DFT results

Q: What does ωB97X-D3(BJ) give for gaseous Cr(CO)4(NMe3)⁺ (quartet, cation of: tetracarbonyl(trimethylamine)chromium) (remark: a ground state's spin is unsure)?
A: The net Hirshfeld charge on the Cr atom is 0.32 e, the Hirshfeld charge q(CO) of each carbonyl ligand is 0.09 e, the sum of Hirshfeld atomic charges over the trimethylamine ligand is 0.33 e, the Hirshfeld N_α − N_β for the Cr atom is 2.62, the Hirshfeld spin population per carbonyl ligand is 0.07 and the Hirshfeld spin population on the trimethylamine ligand is 0.09.

Task: estimate the ωB97X-D3(BJ) result for gaseous CrO2(OiPr)2⁻ (doublet, anion of: diisopropoxodioxochromium).
Answer: net Hirshfeld charge on the Cr atom 0.66 e, Hirshfeld partial charge of each terminal O ligand at the Cr center -0.46 e, least positive Hirshfeld charge on one isopropoxo ligand -0.39 e, most positive Hirshfeld charge on one isopropoxo ligand -0.35 e, Hirshfeld N_α − N_β for the Cr atom 0.97 and Hirshfeld spin population of each monatomic O ligand on the central Cr -0.03